Calculated properties

SeO2 (Pmc21), biaxially strained by -1% in the (010) plane; DSH; calculated band gap Eg 6.57 eV
C6H6O7 (P212121); r2SCAN+D3(BJ) (remark: doubtful); effective mass of electrons 6.10 mₑ
Lu4SeS3 (Cmmm); PBEsol; calculated band gap Eg 0.00 eV
AgCu4CoSn2 (Pmm2), biaxially strained by -1% in the (010) plane; SevenNet-l3i5 (machine-learned potential); mean atomic volume 14.8 Å³ per atom